Compound & System & Theory & Remark & O K-edge absorption onset shift relative to the same atom without the defect [eV] & Change in oxygen K-edge X-ray absorption centroid energy from that of the same atom without the defect [eV] \\
\hline
amorphous InGaZnO4 & O atom (neighbours Zn at 1.94 Å (which has 4 O), Zn at 1.95 Å (4 O), Zn at 2.06 Å (5 O), In at 2.51 Å (6 O); 3.32 Å from the defect) at an O vacancy (charge 0; the missing O was bonded to 2 In and 2 Zn; nearest metals In at 1.7 Å, Zn at 1.8 Å, In at 2.4 Å, Ga at 3.0 Å and Zn at 3.5 Å) & r2SCAN with a full core hole & such values missed their lab check; a learned potential made the glass; includes a lasting rearrangement of the glass & -0.61 & -0.46 \\